Calculated properties

DFT-r2SCAN run on MnHg₈O [C2/m, no. 12] finished: magnetization M = 0.00 μB per atom